[r2SCAN] K₂YCuSb₂ in P4̄m2, no. 115: formation enthalpy = -0.69 eV/atom
[r2SCAN+U+rVV10] VIBr₂ in P1̄, no. 2: formation enthalpy = -0.86 eV/atom
[r2SCAN0] Cs3NaLiF5 in Cm: formation enthalpy = -2.94 eV/atom
[r2SCAN] Li₄GeO₃(O₂) in C2/m, no. 12: formation enthalpy = -1.86 eV/atom
[r2SCAN] Mn₂TiBr₇ in Cm, no. 8: formation enthalpy = -1.29 eV/atom
[r2SCAN] Na₂S₂O₆ in Fdd2, no. 43: formation enthalpy = -1.63 eV/atom [lab value: Na2S2O6 (phase not stated): formation enthalpy -399.9 kcal/mol, or -1.734 eV/atom (298 K)]
[r2SCAN] Na4Si5N8 in Pba2: formation enthalpy = -1.03 eV/atom
[r2SCAN] Li₃Mn₂Fe₃O₈ in P1, no. 1: formation enthalpy = -1.92 eV/atom